First-principles data

O2SbTi (space group #15)
functional: r2SCAN+U+rVV10
net magnetic moment μ: 0.00 Bohr magnetons per atom